Crystal	Space group	System	Theory	Remark	Result
Al$_6$P$_2$As$_3$Sb	P3m1, trigonal	-	GFN1-xTB (tight binding)	-	cell volume per atom 22.0 Å^3/atom
Sr3SeTe2	P-3m1	-	DFT (LDA)	-	computed minimum direct energy gap 2.259 eV
Y$_6$WO$_{12}$	R$\bar{3}$, rhombohedral	uniaxial strain ∥ [0001]: -2.4%	DFT-PBEsol	without LO-TO splitting	ω$_{max}$(Γ) 801 1/cm
B$_5$N$_2$P$_2$As	R3m, rhombohedral	-	MACE-MPA-0 (machine-learned potential)	-	VRH shear modulus G 77.92 GPa; Hill-averaged Young's modulus 209.5 GPa; elastic stiffness constant C$_{11}$ 298.0 GPa; elastic stiffness constant C$_{12}$ 223.8 GPa; elastic stiffness constant C$_{13}$ 123.0 GPa; elastic stiffness constant C$_{33}$ 495.1 GPa
HfScRh2Cu2Si4	C222	-	DFT (r2SCAN)	-	DOS near E$_F$ (about ±0.4 eV) 0.498 states/eV per atom; maximum phonon frequency at Γ (simulation cell) 515.1 1/cm; mixing enthalpy with respect to I$\bar{4}$m2 ScRhCuSi$_2$ and I$\bar{4}$m2 HfRhCuSi$_2$ 3.997 meV per atom
YCrF$_6$	R$\bar{3}$, rhombohedral	-	PBEsol+SOC	-	net spin moment 0.37 μB per atom
Mg$_2$CdTi$_3$Ru$_3$Ir$_3$	Imm2, orthorhombic	-	LAK	-	DOS near E$_F$ (about ±0.4 eV) 0.650 states/eV per atom
ScSO	Cm, monoclinic	-	DFT-PBEsol	-	computed energy gap 1.66 eV
HfTi$_2$SiC$_4$	P3m1, trigonal	(0001) in-plane biaxial strain of -0.8%	DFT (r2SCAN)	doubtful	mean clamped-ion dielectric constant 14.27; polarization-averaged long-wavelength refractive index 3.778
W$_2$Mo$_2$Ge$_3$Si$_5$	P4mm, tetragonal	-	DFT-PBEsol	-	resistivity ρ at 300 K 19.3 μΩ cm
CaSnN2	P4/nmm, No. 129	-	mBJ	doubtful	hole conductivity effective mass (directional harmonic mean) 0.731 m0
Sc$_3$As$_2$S	Immm, orthorhombic	(100) in-plane biaxial strain of -1%	DFT (r2SCAN)	-	a-axis length 3.834 Å; b lattice parameter 5.340 Å; lattice constant c 11.32 Å; ρ 4.538 g/cc; avg. NN distance r$_{NN}$ 2.670 Å; shortest bond length from Sc to its first coordination sphere 2.670 Å
GaAl$_2$P$_2$Sb	I$\bar{4}$m2, tetragonal	uniaxial strain ∥ [001]: -3.6%	rSCAN	-	computed minimum direct energy gap 1.150 eV
MgCd$_4$Se$_3$S$_2$	C2, monoclinic	-	hybrid DFT (HSE06)	-	enthalpy of formation -0.91 eV/atom
CdZn3S3Se	R3m	-	DFT (r2SCAN)	-	ρ 4.618 g/cc; avg. NN distance r$_{NN}$ 2.375 Å; a-axis length 3.932 Å; lattice constant c 38.97 Å; Cd-site bond length averaged over the 4 nearest neighbours 2.504 Å
Hf2MoSb	P4/mmm	-	PBEsol+DMFT	-	maximum long-time d-shell magnetic moment in the paramagnetic phase 0.073 μB; maximum equal-time d-shell moment 1.643 μB; quasi-particle mass in units of the bare band mass 1.034